According to r2SCAN, trigonal Pu2O2S [P-3m1, #164] has a magnetic moment per atom of 2.0 μB per atom. At the HSE06 level, tetragonal MnGe2 [I4/mmm, #139] shows a magnetic moment per atom of 1.2 μB per atom. At the r2SCAN level, tetragonal CoSr2O3Cl [P4/nmm, #129] (spins alternating (100) planes) (remark: doubtful: the run may have ended in a false, metastable or unconverged electronic or spin state) shows a magnetic moment per atom of 0.0 μB per atom. At the LDA level, BaVS3 [Pm-3m] (at 6 GPa) (remark: doubtful) shows a magnetic moment per atom of 0.1 μB per atom. At the LDA level, cubic AlHgCoRh [F-43m, #216] (on the lattice of RhCoZnAl) shows a magnetic moment per atom of 0.0 μB per atom. At the HSE06 level, tetragonal Al2CoIr2FeTa2 [P-4m2, #115] shows a magnetic moment per atom of 0.6 μB per atom. At the PBEsol level, tetragonal Ni2RhCr [I-4m2, #119] shows a magnetic moment per atom of 0.0 μB per atom. According to r2SCAN, monoclinic NbVSr2O6 [C2/m, #12] (spins alternating (010) planes) has a magnetic moment per atom of 0.0 μB per atom.